DFT results

| crystal | symmetry | case | functional | remark | result |
|---|---|---|---|---|---|
| tetragonal SrTiN₂ | P4/nmm | H interstitial defect, at the allowed chemical potentials that minimize its formation energy | r²SCAN with HSE06 band edges | - | formation energy in the +1 charge state with the Fermi level at the valence band maximum -0.60 eV; formation energy in the 0 charge state with the Fermi level at the valence band maximum 1.35 eV; formation energy in the -1 charge state with the Fermi level at the valence band maximum 3.56 eV |
| (0001) trigonal MnCo₃Al₂ surface | P-3m1 | terminated by half a plane of Co over Al, Co and Al and, on the other side, terminated by half a plane of Co over Al, Co and Mn | r2SCAN meta-GGA | - | mean specific surface energy 2.52 J/m^2; average tensile surface stress (τ_11 + τ_22)/2 1.4 N/m |
| orthorhombic Ga₅As₃Se₃ | Pmm2 | Se vacancy, 1b (0 0.5 0.76), allowed μ_i giving the lowest defect E_form | r²SCAN+rVV10 with HSE06 band edges | - | formation energy (E_F = E_g/2) 1.12 eV |
| (010) SmCoO₃ perovskite surface | - | terminated by half a plane of Co over O, from the bulk band edges | r²SCAN+U | 4f levels left out | ionization energy 6.35 eV |
| Sc2Ge1.5Si0.5O7 | C2/m | random alloy | r2SCAN meta-GGA | - | average Ge–O nearest-neighbor distance 1.75 Å; average Si–O nearest-neighbor distance 1.63 Å |
| monoclinic SrCa₅S₆ | C2/m | S-site N, Wyckoff position 8j (0.24, 0.33, 0.75) | r²SCAN with HSE06 band edges | - | N_unpaired (q = +2) 1; N_unpaired (q = 0) 1; N_unpaired (q = -1) 0.00 |
| Hf3O3N2 | Cm | Cl on O's site, site 2a at 0.81 0 0.32 | r²SCAN with HSE06 band edges | - | N_unpaired (q = +1) 0.00; N_unpaired (q = 0) 1; N_unpaired (q = -1) 0.00 |
| trigonal Li₄P₂S₆ | P-3m1 | S-site Cl, 6i site at (0.23, 0.77, 0.24), under the growth conditions most favorable for the defect | r²SCAN with HSE06 band edges | - | formation energy in the +1 charge state with the Fermi level at the valence band maximum -0.21 eV; formation energy in the 0 charge state with the Fermi level at the valence band maximum 1.57 eV; formation energy in the -1 charge state with the Fermi level at the valence band maximum 3.61 eV |
| SnO2 | - | Ti migration by the vacancy mechanism, rutile, on Sn's site, paired with a vacancy of Sn, charge -4 | HSE06 hybrid DFT | r2SCAN's value in the smaller cell, where this and the later corrections are taken, differs from the larger cell's by 0.29 eV; this method missed its lab check | energy barrier to migration along [0 0 1] 3.28 eV |
| NaCa2Si3O8(OH) | P-1 | Si vacancy, site 2i at 0.15 0.55 0.78 | HSE06 hybrid DFT | - | (2+/1+) CTL above the VBM 1.58 eV; (2+/1+) CTL below the CBM 5.18 eV; (1+/0) CTL above the VBM 1.66 eV; (1+/0) CTL below the CBM 5.10 eV; (0/1−) CTL above the VBM 2.50 eV; (0/1−) CTL below the CBM 4.26 eV |
| (01-1) triclinic Ca₂Co₃O₈ surface | P-1 | terminated by O over O and CaCo | r²SCAN+U | - | outward relaxation of surface O atoms relative to the slab center -0.10 Å |
| CuGa₀.₆₂₅B₀.₃₇₅S₂ | I-42d | configurationally random alloy | r2SCAN meta-GGA | - | enthalpy of formation -0.58 eV per atom |
| CaF2 | Fm-3m | Na on Ca's site next to a vacancy of Ca | HSE06 hybrid DFT | Na_Ca–v_Ca(-3) may not be converged | complex binding energy (positive if bound) for Na_{Ca}¹⁻ + V_{Ca}²⁻ -> (Na_{Ca}–V_{Ca})³⁻ -1.02 eV |
| α-Al2O3 | R-3c | Ca on Al's site | HSE06 hybrid DFT | shallow levels aren't counted | most positive stable net charge 2 e; most negative thermodynamically stable charge state -1 e |
| rhombohedral CdAlSbS | R3m | Cd vacancy, at the allowed chemical potentials that minimize its formation energy | r²SCAN+rVV10 with HSE06 band edges | further charges may be stable | formation energy in the -1 charge state with the Fermi level at the valence band maximum 2.40 eV; formation energy in the -2 charge state with the Fermi level at the valence band maximum 3.01 eV |
| CaMg3SiN4 | I41/a | Li on Mg's site, site 16f at 0.02 0.09 0.06 | r²SCAN with HSE06 band edges | further charges may be stable | free-to-bound emission linewidth at 300 K (electron capture in charge state 0) 0.52 eV |